Computed values

cubic C4 Sc1 Zr3 (#221), spin-orbit: if heavy by r²SCAN -> ρ(300 K) for 8 nm × 8 nm wire (r2SCAN, SOC-corrected where applicable) 18.4 μΩ-cm
NiAs-type aluminum arsenide by r²SCAN -> ρ(300 K) for 8 nm × 8 nm wire (r2SCAN, SOC-corrected where applicable) 52.7 μΩ-cm, electron Drude lifetime τ_D at T = 300 K from r2SCAN, with spin–orbit correction if any 9.6 fs, r2SCAN Ziman electron-phonon resistivity at 77 K, SOC-corrected where applicable 6.31 μΩ-cm, ħω_p (r2SCAN, incl. any SOC correction) 3.63 eV, phonon-limited TCR at 300 K (r2SCAN, including any SOC correction) 0.362 % per K, ρ_max/ρ_min over directions (r2SCAN, SOC-corrected where applicable) 1.57
hexagonal B8 O3 Sc7 (#187) by r²SCAN -> ρ(300 K) for 8 nm × 8 nm wire (r2SCAN, SOC-corrected where applicable) 37.8 μΩ-cm, electron Drude lifetime τ_D at T = 300 K from r2SCAN, with spin–orbit correction if any 21.7 fs, r2SCAN Ziman electron-phonon resistivity at 77 K, SOC-corrected where applicable 0.70 μΩ-cm, ħω_p (r2SCAN, incl. any SOC correction) 3.07 eV, temperature coefficient of the phonon-limited resistivity at 300 K 0.518 % per K, ρ_max/ρ_min over directions (r2SCAN, SOC-corrected where applicable) 3.28
hexagonal Cu1 Si1 Y1 (#194), spin-orbit: if heavy by r²SCAN -> ρ(300 K) for 8 nm × 8 nm wire (r2SCAN, SOC-corrected where applicable) 66.4 μΩ-cm
Ru3PdIn4 (Im-3m), spin-orbit: if heavy by r²SCAN -> ρ(300 K) for 8 nm × 8 nm wire (r2SCAN, SOC-corrected where applicable) 35.4 μΩ-cm
tetragonal B1 Ga2 La1 Ru2 (#123), spin-orbit: if heavy by r²SCAN -> ρ(300 K) for 8 nm × 8 nm wire (r2SCAN, SOC-corrected where applicable) 52.3 μΩ-cm
hexagonal C2 Mo2 Ti1 Zn1 (#194), spin-orbit: if heavy by r²SCAN -> ρ(300 K) for 8 nm × 8 nm wire (r2SCAN, SOC-corrected where applicable) 57.9 μΩ-cm
rhombohedral Zr2C (dizirconium carbide) (#166), spin-orbit: if heavy by r²SCAN -> ρ(300 K) for 8 nm × 8 nm wire (r2SCAN, SOC-corrected where applicable) 34.2 μΩ-cm